We ran DFT-PBEsol on a neutral vanadium vacancy in VPO$_{5}$ [C2/m, #12] (28-atom cell) and found that its theoretical widest gap near the Fermi level is 1.461 eV and its theoretical gap between filled and empty levels is 0.150 eV.